First-principles data

compound  symmetry  case  functional  remark  ω_max(Γ) [cm-1]
AgCuNiSn  Pmn21  -  PET-OMat-S (machine-learned potential)  without LO-TO splitting  196
Ti2TaAl3  Pmmm, #47  -  PBEsol  without LO-TO splitting  327
TiRhCoAl  P4mm  -  PBEsol  without LO-TO splitting  400
NbW2Mo3  Amm2, #38  -  MACE-MPA-0 (machine-learned potential)  without LO-TO splitting  246
ZrTa3C4  P21/m, #11  -  MACE-MPA-0 (machine-learned potential)  without LO-TO splitting  651
InAlCTe  R3m, #160  -  PET-MAD-S 1.6 (machine-learned potential)  without LO-TO splitting  701
TaW6  C2/m, #12  -  PET-MAD-S 1.6 (machine-learned potential)  without LO-TO splitting  195
Ta2Mo  Fmmm, #69  -  PET-MAD-S 1.6 (machine-learned potential)  without LO-TO splitting  176
Ni2Cu3  Immm, #71  -  PET-OMat-S (machine-learned potential)  without LO-TO splitting  257
Bi2Te2S  R-3m  sheet, 1 layer  PBE+D3(BJ)  without LO-TO splitting  229
Sn2CGe  P63mc, #186  -  PBEsol  without LO-TO splitting  534
ZrVSe4  Pc  -  MACE-MPA-0 (machine-learned potential)  without LO-TO splitting  198
PdAg2ZnAl4  Amm2, #38  -  PET-OMAD-S (machine-learned potential)  without LO-TO splitting  343
Co2Ag  I4/mmm  -  PBEsol  without LO-TO splitting  265
AuCuSnBi  P3m1, #156  -  PET-MAD-S 1.6 (machine-learned potential)  without LO-TO splitting  184
YScInN3  P3m1, #156  -  PBE  without LO-TO splitting  573